| compound | system | theory | remark | result |
|---|---|---|---|---|
| gas-phase reaction PtCl → Pt + Cl | - | PBE0-D3(BJ) | spin-orbit coupling is treated only roughly | Pt-Cl distance to the leaving ligand in the reactant 2.141 Å; total Wiberg-Mayer bond order to the leaving ligand 1.13; relaxed force constant of the bond that breaks 281 N/m; Bader charge on the leaving ligand in the reactant -0.30 e; electronic dissociation energy to unrelaxed fragments 324 kJ/mol |
| Zr(NEtMe)4 adsorbed on bare Pt(111) | undissociated, 0.60 molecules/nm² | rev-vdW-DF2 | - | shortest bond from adsorbate Zr to surface Pt 2.84 Å |
| hydroxylated monoclinic HfO2(001), with 7.6 bridging OH per nm² | reaction O-H* + O-HfCl3* → (O)2HfCl2* + HCl (later ligand exchange; following O-H* + HfCl4 → O-HfCl3* + HCl; the grafted Hf is bonded to two O and one OH of the surface; one surface proton has also moved), 1.06 nm² cell | r2SCAN+rVV10 | may be largely strain | length of the new Hf-O bond in the product 2.10 Å |
| (0001)-oriented β-Si₃N₄ with 6.0 NH₂ and 6.0 NH surface species per nm² | band of the symmetric N-C stretch of CH3 bonded to N (mixed with the rock of CH3 bonded to N; 2 modes per cell) at the reacting site after the step N-H* + SiMe2(NMe2)2 → N-SiMe(NMe2)2* + CH4, 1.5 nm² supercell | r2SCAN+rVV10 | not checked against measurements; the product may have lower forms | infrared intensity (per cell, field normal to the surface) 41 km/mol |